crystal & system & theory & remark & ⁶⁷Zn quadrupole coupling constant (C_Q) [MHz] & asymmetry ηQ of the quadrupole coupling tensor \\
\hline
low-density a-InGaZnO₄ model with ρ = 5.24 g·cm⁻³ & Zn atom (bonded to 4 O at 1.93 to 2.07 Å), defect-free quenched configuration #3 & r²SCAN & such values missed their lab check; a learned potential made the glass & 19.5 & 0.80 \\